transition-state theory on HSE06-D3(BJ)//r2SCAN+rVV10 predicts that the reaction O-H* + ZnEt2 → O-ZnEt* + C2H6 (ZnEt2 = diethylzinc) at a full inhibitor layer of butanethiol (bound by BuSH + OH* → C4H9S* + H2O; 3.3 per nm²), less one molecule per cell, on amorphous HfO2 with 6.7×10¹⁴ OH/cm² (supercell area 1.19 nm², p_gas = 10 Pa) (remark: not checked against measurements; one patch of a glass that a learned potential made; with estimated vibrations) has a log10 of the net rate per site in s⁻¹, ignoring competing reactions (150 °C) of 1.6, a log10 of the net rate per site in s⁻¹, ignoring competing reactions (250 °C) of 1.2 and a log10 of the net rate per site in s⁻¹, ignoring competing reactions (350 °C) of 0.9.